Calculated properties

formula	space group	functional	heat of formation [eV atom⁻¹]
InNiO3	Pnma	DFT-r2SCAN	-1.4